Computed values

With r2SCAN, we obtain for Al<sub>6</sub>As<sub>5</sub>Sb (P3m1) (remark: without LO-TO splitting) a top zone-centre optical mode of 389 cm-1.

With optB88-vdW, we obtain for Y2La4Pd3Pt3 (I4/mmm) a mean density of states in a window of roughly ±0.4 eV centred on E<sub>F</sub> of 0.797 states/eV per atom.

With HSE06, we obtain for GaAl<sub>2</sub>NP<sub>2</sub> (P3m1) (biaxial ε<sub>∥</sub> = +1%, (0001) plane) a length of lattice vector a of 3.636 Å, a theoretical density of 3.225 g/cm^3, a mean NN distance of 2.159 Å, a distance from gallium to the closest atom in its first coordination shell of 1.967 Å and a longest Ga bond length in the first coordination shell of 1.967 Å.

Calculations on the strontium aluminum titanium oxide SrAl<sub>2</sub>TiO<sub>6</sub> (R-3) with HSE06+BSE yield a binding energy E<sub>b</sub> of the lowest-energy direct exciton of 1.540 eV, an E<sub>opt</sub> (first bright exciton) of 3.784 eV and a n<sub>BSE</sub>(589 nm) of 1.958.

Calculations on the scandium aluminum nitride Sc<sub>2</sub>AlN<sub>3</sub> (Immm) (at 5 GPa) with PBEsol yield a length of lattice vector a of 3.040 Å, a b lattice parameter of 4.384 Å, a length of lattice vector c of 9.095 Å, a theoretical density of 4.354 g/cm^3, a mean NN distance of 2.112 Å and a distance from nitrogen to the closest atom in its first coordination shell of 2.077 Å.

With HSE06, we obtain for PbB2HfO6 (R-3) a volume per atom of 12.4 Å³ per atom.

With MS1, we obtain for the tantalum vanadium nitride TaV<sub>2</sub>N<sub>3</sub> (P6<sub>3</sub>mc) (remark: doubtful: it includes the strain energy of another functional's geometry) a formation energy per atom of -0.74 eV per atom.

With r2SCAN+D3(BJ), we obtain for B<sub>2</sub>AsP (Cm) a static dielectric constant of 9.0.

Calculations on 2H-SnS<sub>2</sub> (P-3m1) (uniaxial [11-20] strain of +2.4%) with r2SCAN+D3(BJ) yield a volume per atom of 23.2 Å³ per atom.

With PET-MAD-S 1.6 (machine-learned potential), we obtain for Au<sub>2</sub>SnSTe<sub>2</sub> (P3m1) a volume per atom of 24.1 Å³ per atom.

With r2SCAN, we obtain for B3N2P (C222) a minimum optical phonon frequency ω<sub>min</sub> at the Γ point (imaginary modes negative) of 369.9 cm-1, a Tr(κ<sub>L</sub>)/3 at 300 K of 83.63 W/m-K and an orientation-averaged phonon thermal conductivity at 300 K for isotopically pure material of 88.58 W/m-K.

Calculations on the titanium palladium sulfide TiPdS<sub>2</sub> (P-6m2) with AM05 yield a mean density of states in a window of roughly ±0.2 eV centred on E<sub>F</sub> of 0.762 states/eV per atom and a Fermi-surface average of v<sub>F</sub> of 2.769 10⁵ m/s.